Calculated properties

## cyclic CH$_2$CH$_2$CH$_2$CH$_2$CH adsorbed on Al-terminated Al$_3$Ti(110)
optB88-vdW//rev-vdW-DF2 results
remark: the same calculation in rev-vdW-DF2 missed its lab check
E$_{form}$ using CH$_4$ gas and H$_2$ gas as references: 3.68 eV

## PH adsorbed on the Rh(211) surface
r²SCAN+rVV10//rev-vdW-DF2 results
remark: the same calculation in rev-vdW-DF2 missed its lab check; the slab's lower magnetic state isn't used
E$_{form}$ using PH$_3$ gas and H$_2$ gas as references: -3.31 eV

## N-doped amorphous In-Ga-O (one N_O, In:Ga = 1:2), O position with first-shell Ga at 1.86, 1.87, 2.06 Å in the undefected host, E$_F$ at the CB minimum, (1/2)N$_2$ and (1/2)O$_2$ as energy references
HSE results
remark: a learned potential made the glass; not checked against measurements, and a related check on crystals missed; a single hole may be bound too weakly; one site in one model
E$_{form}$, charge state 0: 4.67 eV

## an O vacancy holding two H in amorphous InGaZnO4, mean over sites, Fermi level at the conduction band minimum, against ½O2 and ½H2
r²SCAN results
remark: a learned potential made the glass; not checked against measurements; some of its traps are shallow in r2SCAN, and may ionise in a larger cell
E$_{form}$, charge state 0: 3.93 eV

## adsorbed CH$_3$CCH$_2$ on Ni/Si-terminated NiSi(111)
RPBE//rev-vdW-DF2 results
remark: the same calculation in rev-vdW-DF2 missed its lab check
E$_{form}$ using CH$_4$ gas and H$_2$ gas as references: 2.37 eV

## interstitial O in non-crystalline In-Zn oxide of metal ratio In:Zn = 1:1, at a site where it rests at charge 0 as a peroxide ion, with O bonded to Zn at 1.94 Å, In at 2.22 Å, Zn at 2.38 Å, and O bonded to Zn at 1.95 Å, In at 2.28 Å, Zn at 2.47 Å, Fermi level at the conduction band minimum, against ½O2
HSE06 (relaxed in HSE06) results
remark: a learned potential made the glass; not checked against measurements, and a related check on crystals missed; one site in one model
E$_{form}$, charge state 0: 1.03 eV
E$_{form}$, charge state -1: 0.80 eV
E$_{form}$, charge state -2: -0.06 eV

## NbF$_2$ surface species on a NbSi$_2$(10$\bar{1}$2) slab with silicon termination
optB88-vdW//rev-vdW-DF2 results
remark: the same calculation in rev-vdW-DF2 missed its lab check; the surface itself rearranges
formation energy, ΔE$_{form}$, using solid Nb, HF gas and H$_2$ gas as references: -2.90 eV

## Pt(CH2CHCH2)(CH2CCH2) adsorbed on Pt(111)
optB88-vdW//rev-vdW-DF2 results
remark: the same calculation in rev-vdW-DF2 missed its lab check
formation energy, ΔE$_{form}$, using solid Pt, CH$_4$ gas and H$_2$ gas as references: 4.77 eV